intermetallic NbWMo2 (space group Immm), (100)-oriented surface, 9.5 Å thick film | hybrid DFT (HSE06) | work function φ 3.98 eV